Si0.5Ge0.5(100)(2×1) with one Cl per dimer atom, etch step (*Si)2(*SiCl)GeCl + Cl2(g) → (*Si)2GeCl2 + *SiCl2 (Cl2 breaking the Ge-Si dimer bond), at a site where one Ge atom starts bonded to Cl at 2.16, Si at 2.40, Si at 2.41, Si at 2.46 Å, 1.22 nm² cell by r2SCAN+rVV10 (remark: one random arrangement of the alloy) → r(Ge-Cl) at the TS, bond formed 3.86 Å, r(Si-Cl) at the TS, bond formed 2.29 Å, Cl···Cl separation in the transition state, a bond that is broken 2.41 Å, germanium-silicon distance in the transition-state geometry, for the bond that breaks 2.60 Å, lower bound on the imaginary frequency of the transition state 135 cm^-1
Si(111), with one H on each top Si atom, etch step (*Si)GeHF2 + HCl(g) → *SiH + GeHClF2(g) (HCl breaking the last Ge-Si back bond), 1.15 nm² cell by r2SCAN+rVV10 → Ge-Cl distance at the transition state (a bond that the reaction forms) 2.54 Å, Si-H distance at the transition state (a bond that the reaction forms) 1.80 Å, chlorine–hydrogen separation in the transition state for the bond that breaks 1.77 Å, germanium–silicon separation in the transition state for the bond that breaks 2.69 Å, lower bound on the imaginary frequency of the transition state 807 cm^-1